Relaxed structures from a DFT study of Al on Si's site near the interface of SiO2 on the polar faces of Al0.25Ga0.75N

They can include metastable forms and reference structures, such as a clean host or a free molecule. Learned potentials proposed many of the starting structures, and made any amorphous part.

A periodic cell (Al41Ga118H12N150O146Si65, net moment 1 μB), relaxed in HSE06:
532
Lattice="11.0371 11.4701 0 -11.9201 11.4701 0 0.8757 -0.6175 24.9292" pbc="T T T"
N 2.305 8.83 0.444
N -3.001 7.173 0.52
N -3.436 18.646 0.49
N 1.852 20.297 0.46
N -6.857 11.052 0.611
N 4.62 11.064 0.611
N -2.081 4.152 0.699
N 3.289 5.707 0.729
N 0.154 6.442 0.709
N -6.072 7.924 0.712
N 5.415 7.927 0.7
N -2.524 15.62 0.693
N 2.843 17.175 0.743
N -0.288 17.904 0.721
N -0.716 9.558 0.846
N -5.688 16.356 0.754
N 5.792 16.355 0.765
N -1.11 1.127 0.941
N 1.03 3.386 0.86
N -3.699 10.315 0.872
N 7.777 10.318 0.856
N -10.044 11.871 0.884
N 1.438 11.866 0.861
N -1.554 12.596 0.938
N -4.702 13.368 0.883
N 6.78 13.369 0.884
N 0.589 14.851 0.859
N -1.17 21.025 0.855
N -7.792 14.157 0.965
N 3.69 14.158 0.978
Ga -1.191 7.707 1.24
Ga -7.395 9.293 1.235
Ga 4.09 9.295 1.227
Ga -1.633 19.175 1.239
Ga -0.328 4.694 1.343
Ga -3.456 5.399 1.268
Ga 1.915 7.026 1.268
Ga -4.273 8.507 1.327
Ga 7.214 8.507 1.313
Al 1.058 10.05 1.29
Al -10.431 10.053 1.292
Ga -8.179 12.309 1.322
Ga 3.297 12.313 1.331
Ga -0.772 16.157 1.349
Ga -3.898 16.872 1.253
Ga 1.472 18.494 1.281
Ga -2.468 2.388 1.416
Ga 2.783 3.965 1.435
Al 5.013 6.165 1.384
Al -1.992 10.847 1.443
Al 9.483 10.849 1.444
Ga -5.131 11.549 1.368
Ga 6.351 11.553 1.37
Ga -2.913 13.856 1.414
Ga 2.339 15.433 1.445
Al 4.569 17.634 1.394
Al 0.589 1.647 1.466
Al 0.148 13.111 1.458
Ga -6.017 14.634 1.511
Ga 5.465 14.634 1.517
N -1.208 7.719 3.217
N -7.377 9.224 3.233
N 4.105 9.225 3.226
N 1.103 9.978 3.204
N -3.889 16.918 3.242
N -1.65 19.187 3.217
N 0.658 21.448 3.209
N 0.625 1.642 3.328
N -0.311 4.69 3.289
N -3.447 5.446 3.253
N 5.003 6.217 3.282
N 1.969 7.012 3.256
N -4.326 8.482 3.272
N 7.157 8.482 3.26
N -2.034 10.79 3.315
N 9.442 10.791 3.315
N -5.149 11.557 3.315
N 6.331 11.557 3.315
N -8.196 12.322 3.294
N 3.281 12.321 3.297
N 0.185 13.108 3.321
N -0.754 16.156 3.292
N 4.56 17.685 3.292
N 1.526 18.48 3.265
N 2.805 3.996 3.367
N -2.949 13.873 3.356
N 8.531 13.873 3.358
N -6.014 14.674 3.42
N 5.466 14.673 3.427
N 2.362 15.464 3.375
Ga 1.027 3.436 3.948
Ga -2.088 4.208 3.929
Al 3.259 5.748 3.91
Ga 0.162 6.48 3.875
Ga -2.969 7.22 3.899
Al -6.061 7.986 3.875
Al 5.422 7.986 3.867
Al 2.384 8.755 3.885
Ga -0.698 9.497 3.863
Ga -3.821 10.272 3.92
Ga 7.659 10.271 3.92
Ga -6.909 11.018 3.925
Ga 4.572 11.017 3.924
Ga -9.972 11.795 3.879
Ga 1.506 11.794 3.881
Ga -1.598 12.59 3.927
Ga 9.882 12.591 3.931
Ga 0.584 14.902 3.949
Ga -2.533 15.678 3.927
Al -5.602 16.445 3.923
Al 5.876 16.444 3.93
Al 2.816 17.217 3.917
Ga -0.281 17.948 3.878
Ga -3.41 18.689 3.896
Al 1.938 20.226 3.891
Ga -1.141 20.967 3.864
Ga -4.713 13.342 3.973
Ga 6.769 13.342 3.976
Ga -7.801 14.123 3.951
Ga 3.678 14.123 3.955
N 3.233 5.758 5.812
N 0.186 6.452 5.849
N -2.957 7.246 5.849
N -6.065 8.025 5.784
N 5.416 8.027 5.777
N 2.404 8.739 5.81
N -0.704 9.512 5.81
N -9.982 11.81 5.824
N 1.496 11.809 5.824
N -5.595 16.445 5.817
N 5.883 16.444 5.823
N 2.79 17.226 5.818
N -3.398 18.716 5.847
N 1.961 20.208 5.815
N -1.145 20.982 5.811
N 0.994 3.445 5.878
N -2.037 4.215 5.874
N -3.856 10.309 5.875
N 7.624 10.308 5.874
N -6.882 11.008 5.888
N 4.598 11.008 5.886
N -1.602 12.582 5.861
N 9.878 12.582 5.865
N -4.73 13.31 5.907
N 6.751 13.31 5.909
N -7.807 14.12 5.888
N 3.672 14.119 5.891
N 0.551 14.913 5.878
N -2.481 15.685 5.872
N -0.257 17.921 5.851
Al 1.927 6.983 6.419
Al 4.144 9.253 6.447
Ga -2.049 10.781 6.443
Ga 9.433 10.781 6.446
Al 1.485 18.452 6.422
Ga 0.617 1.622 6.469
Ga 2.78 3.96 6.452
Al -0.295 4.697 6.452
Ga -3.399 5.464 6.517
Ga 5.011 6.249 6.498
Ga -1.176 7.742 6.455
Ga -4.305 8.507 6.495
Ga 7.175 8.507 6.494
Al -7.337 9.254 6.451
Ga 1.055 10.03 6.451
Al -5.156 11.557 6.482
Al 6.326 11.557 6.482
Ga -8.222 12.311 6.478
Ga 3.257 12.311 6.477
Ga 0.172 13.092 6.468
Ga -2.939 13.868 6.453
Ga 8.543 13.868 6.457
Ga -6.024 14.659 6.487
Ga 5.455 14.658 6.489
Ga 2.337 15.429 6.455
Al -0.739 16.167 6.451
Ga -3.842 16.935 6.516
Ga 4.569 17.718 6.503
Ga -1.618 19.214 6.457
Ga 0.613 21.503 6.453
N -0.294 4.67 8.334
N 1.931 6.965 8.321
N -0.737 16.139 8.334
N 1.489 18.432 8.324
N 0.653 1.58 8.412
N 2.812 3.924 8.386
N -1.203 7.771 8.399
N -7.299 9.232 8.363
N 4.181 9.232 8.359
N -10.41 10.096 8.417
N 1.065 10.094 8.416
N -2.042 10.769 8.377
N 9.443 10.77 8.38
N -5.16 11.579 8.377
N 6.323 11.579 8.375
N -8.246 12.357 8.431
N 3.232 12.356 8.43
N 0.207 13.05 8.409
N -2.942 13.857 8.37
N 8.54 13.857 8.374
N -6.053 14.702 8.441
N 5.425 14.7 8.441
N 2.369 15.39 8.388
N -1.642 19.243 8.402
N -3.441 5.445 8.467
N 5.063 6.25 8.491
N -4.345 8.483 8.459
N 7.137 8.483 8.457
N -3.885 16.916 8.467
N 4.62 17.717 8.495
Ga 0.118 6.465 8.932
Ga 2.385 8.763 8.906
Al -7.803 14.15 8.934
Al 3.677 14.149 8.934
Ga -0.324 17.934 8.932
Ga 1.942 20.233 8.909
Ga 1.035 3.394 9.029
Ga -2.06 4.168 9.016
Ga 3.28 5.688 9.023
Ga -3.822 10.284 8.995
Ga 7.663 10.284 8.994
Ga -6.916 11.042 9.02
Ga 4.567 11.041 9.014
Al -9.962 11.841 9.04
Al 1.513 11.842 9.029
Ga -1.612 12.573 8.964
Ga 9.872 12.573 8.967
Ga -4.711 13.381 9.014
Ga 6.771 13.382 9.015
Ga 0.59 14.863 9.03
Ga -2.504 15.637 9.012
Ga 2.836 17.154 9.026
Ga -2.965 7.241 9.099
Al -6.055 8.009 9.147
Al 5.427 8.01 9.146
Ga -0.707 9.537 9.061
Al -5.6 16.426 9.135
Al 5.882 16.423 9.134
Ga -3.404 18.712 9.1
Ga -1.141 21.009 9.071
N 2.362 8.695 10.845
N -7.832 14.2 10.77
N 3.647 14.196 10.772
N 1.92 20.159 10.844
N -2.041 4.11 10.927
N 0.156 6.494 10.854
N -3.785 10.294 10.911
N 7.702 10.296 10.908
N -1.62 12.587 10.865
N 9.867 12.59 10.869
N -2.485 15.577 10.922
N -0.284 17.96 10.853
N 0.997 3.317 10.972
N 3.206 5.733 11.002
N -2.943 7.245 11.037
N -6.945 11.023 11.006
N 4.539 11.027 10.999
N -9.924 11.86 10.99
N 1.547 11.86 10.98
N -4.661 13.386 10.961
N 6.82 13.388 10.961
N 0.551 14.78 10.974
N 2.763 17.193 11.008
N -3.381 18.714 11.038
N -6.134 8.08 11.137
N 5.351 8.085 11.132
N -0.659 9.58 11.059
N -5.607 16.409 11.101
N 5.878 16.404 11.094
N -1.088 21.053 11.068
Al 1.876 6.959 11.162
Al 1.436 18.424 11.163
Al 0.557 1.548 11.542
Ga -0.276 4.678 11.517
Ga 1.164 10.052 11.512
Ga -2.049 10.835 11.531
Ga 9.44 10.837 11.534
Ga -5.126 11.586 11.513
Ga 6.359 11.588 11.505
Ga -8.114 12.472 11.486
Ga 3.359 12.463 11.46
Al 0.104 13.012 11.542
Al -2.896 13.841 11.54
Al 8.587 13.841 11.541
Ga -0.721 16.146 11.515
Ga 2.753 3.901 11.638
Al -7.535 9.335 11.647
Ga -10.299 10.052 11.557
Ga -6.095 14.553 11.563
Ga 5.386 14.555 11.57
Ga 2.308 15.361 11.643
Ga -3.312 5.412 11.662
Ga -1.149 7.738 11.73
Ga -4.259 8.544 11.675
Ga 7.226 8.547 11.672
Al 3.954 9.339 11.654
Ga -3.755 16.88 11.658
Ga -1.584 19.211 11.73
Ga 4.969 6.229 11.798
Ga 4.532 17.687 11.79
O -6.821 13.441 13.008
O 4.664 13.491 13.029
O -8.792 9.726 13.101
O 2.782 9.712 13.105
O 0.254 0.978 13.164
H 2.813 3.814 13.161
O -0.083 5.164 13.248
H -0.94 7.859 13.249
O -0.206 12.414 13.153
O -2.6 13.605 13.23
O 8.88 13.612 13.232
H 2.358 15.25 13.167
O -0.53 16.629 13.247
H -1.372 19.324 13.248
O -4.98 11.397 13.28
O 6.515 11.401 13.272
O -2.765 5.293 13.376
O -3.946 8.918 13.441
O 7.558 8.929 13.435
O -3.213 16.724 13.371
O 4.932 6.124 13.627
O 4.53 17.517 13.615
O -2.395 11.043 13.713
O 9.112 11.054 13.691
Si -1.618 12.552 13.935
Si 9.875 12.571 13.938
Si -3.977 10.409 14.028
Si 7.533 10.422 14.011
Si -1.378 5.249 14.187
Si -1.827 16.715 14.184
Si -6.706 13.729 14.619
Si 4.793 13.765 14.636
O 2.831 19.163 14.64
Si -8.479 9.272 14.68
Si 3.062 9.307 14.695
O 3.225 7.714 14.769
O -5.541 14.881 14.76
O 5.967 14.902 14.789
O -7.099 10.048 14.923
O 4.479 10.015 14.938
Si 4.122 6.374 14.998
Si 3.699 17.825 14.958
O -8.194 14.161 15.071
O 3.318 14.191 15.148
O -1.302 3.992 15.193
O -1.351 6.538 15.203
O -1.729 15.478 15.213
O 2.564 16.693 15.245
O -1.828 18.026 15.171
O 3.017 5.209 15.266
O -0.834 1.465 15.476
O -4.556 10.471 15.548
O 6.991 10.514 15.541
O 5.201 12.496 15.532
O -1.279 12.928 15.466
O -6.305 12.481 15.552
O 1.176 3.236 15.687
O 0.733 14.687 15.68
Si 2.721 3.714 15.814
O -9.612 9.535 15.804
O 1.928 9.732 15.769
Si 5.443 10.938 15.839
Si 2.262 15.21 15.82
O -3.693 5.587 15.918
Si -6.101 10.912 15.852
O -4.163 17.053 15.879
Si -0.389 2.958 15.997
Si -0.835 14.415 15.996
Si -4.791 15.539 16.05
Si 6.703 15.548 16.088
O -6.42 6.574 16.315
O 5.063 6.564 16.342
Si -2.501 6.666 16.313
Si -2.978 18.134 16.283
O -2.789 8.268 16.525
O 8.63 8.26 16.526
O -0.522 9.687 16.617
O -3.763 14.478 16.706
O -1.014 21.12 16.653
O 7.713 14.48 16.759
Si 1.025 9.54 17.116
O -5.969 15.722 17.143
O 5.499 15.744 17.158
Si 0.515 20.853 17.154
Si -1.954 9.401 17.345
O -6.566 10.551 17.348
O 4.985 10.626 17.349
O 3.084 3.667 17.361
Si 9.46 9.388 17.358
O 2.538 15.245 17.391
O -0.831 3.089 17.558
O -2.833 10.737 17.618
O 8.605 10.741 17.649
O -1.288 14.505 17.561
Si 5.587 5.737 17.668
Si 5.148 17.242 17.655
O -2.462 17.642 17.737
O -2.007 6.199 17.784
O 1.251 8.118 17.89
O 0.622 19.399 17.91
Si -2.373 2.987 18.082
Si -2.848 14.425 18.05
O -10.046 10.522 18.222
O 1.411 10.716 18.184
O -4.568 6.287 18.486
O 6.914 6.26 18.495
Si 3.149 4.515 18.722
O 4.383 5.586 18.715
Si 2.684 16.091 18.736
O 3.931 17.126 18.701
O -1.526 8.931 18.838
O -3.063 13.05 18.846
O 1.817 5.344 18.943
Si -3.064 5.789 18.947
Si -6.516 10.954 18.912
Si 4.99 11.098 18.886
Si -3.423 11.491 18.946
O 8.531 13.074 18.884
Si -3.496 17.232 18.914
O -2.056 20.374 18.853
Si 8.071 11.543 18.974
O -3.332 15.621 19.045
O 1.367 17.002 18.955
O -2.889 4.176 19.07
O -7.397 12.292 19.146
O 4.04 12.397 19.09
Al 1.282 6.936 19.209
O -4.987 11.324 19.178
O 6.493 11.528 19.199
Si 0.924 18.524 19.267
Si -10.223 11.073 19.749
Si 1.254 11.152 19.746
O 3.486 3.363 19.791
O 2.722 7.864 19.84
O -7.007 9.666 19.789
O 4.548 9.791 19.771
O 2.963 14.933 19.816
O 2.121 1.145 19.953
O 1.676 12.685 20.024
O 2.156 19.251 20.012
Si -8.306 13.268 20.08
Si 3.163 13.359 20.079
Si -1.491 9.829 20.196
Si 9.956 9.831 20.187
O -0.238 10.842 20.236
O 11.206 10.84 20.182
O -2.653 6.504 20.326
O -2.764 10.802 20.252
O 8.674 10.791 20.278
O -3.021 17.944 20.279
O -0.356 18.351 20.268
O 0.024 6.819 20.367
Si -8.204 9.068 20.711
Si 3.358 9.171 20.659
O 2.202 10.272 20.718
O -9.316 10.236 20.788
Si -1.748 18.584 21.05
Si -1.347 7.104 21.095
O -1.496 8.709 21.336
O -1.892 20.175 21.322
O -7.596 13.312 21.526
O 3.959 13.385 21.477
O 3.624 8.541 22.123
O -6.115 11.2 22.113
O 5.29 11.199 22.145
O -7.85 8.63 22.24
O -1.429 6.453 22.61
Si -6.674 12.606 22.614
Si 4.809 12.651 22.611
O -1.844 17.932 22.563
O 5.357 4.212 23.233
O -5.364 8.621 23.191
O 6.089 8.644 23.195
O -0.006 4.28 23.301
O 1.569 7.316 23.26
O 4.898 15.637 23.265
O -0.456 15.755 23.294
O 1.112 18.77 23.267
O -1.267 1.915 23.398
O -2.703 4.093 23.408
O 2.752 4.704 23.356
O -4.107 6.235 23.437
O 7.383 6.263 23.403
O -5.496 13.409 23.39
O -1.712 13.383 23.393
O 6.024 13.403 23.374
O -3.148 15.564 23.398
O 2.308 16.152 23.372
O 1.556 0.862 23.524
Si 2.745 8.35 23.525
O 1.095 12.303 23.505
O 4.656 6.619 23.563
O -2.794 8.319 23.61
O 8.703 8.332 23.577
O 2.157 9.875 23.603
O 10.335 10.341 23.644
Ga -5.458 10.359 23.554
Ga 6.021 10.386 23.567
O -3.717 10.899 23.605
O 7.763 10.904 23.582
O 4.222 18.062 23.567
Si 2.259 19.834 23.561
Ga 1.187 5.572 23.677
Si -2.558 6.736 23.718
O -9.463 9.849 23.686
O -1.147 10.324 23.656
O 3.666 12.219 23.75
Ga -4.909 15.181 23.733
Ga 6.575 15.185 23.743
Ga 0.75 17.03 23.696
Si -2.98 18.218 23.681
Si -1.271 3.459 23.811
O -7.78 12.095 23.764
Si -1.716 14.927 23.806
Ga -0.192 0.586 23.889
Si 4.2 5.074 23.858
Si -5.349 7.224 23.869
Si 6.136 7.236 23.857
Ga -0.649 12.045 23.887
Si 3.755 16.529 23.874
Si -2.622 9.842 24.032
Si 8.862 9.854 24.017
Si 2.301 11.421 24.035
Si -9.197 11.398 24.056
H 1.935 2.75 24.766
H 0.096 9.034 24.756
H -3.866 12.717 24.789
H 7.616 12.725 24.79
H 1.5 14.226 24.765
H -0.346 20.507 24.765
H -6.819 13.575 24.882
H 4.645 13.579 24.895
